1. BSe (boron monoselenide) (Fmm2): RPA@r2SCAN energy relative to the R-3m phase 19.56 meV/atom
2. SiP (P63/mmc): PET-MAD-S 1.6 (machine-learned potential) (remark: doubtful: it includes the strain energy of another functional's geometry) energy relative to the R-3m phase 317.5 meV/atom
3. Bi2Te3 (bismuth telluride) (R3m): sX-LDA (remark: doubtful: it includes the strain energy of another functional's geometry) energy relative to the R-3m phase 19.33 meV/atom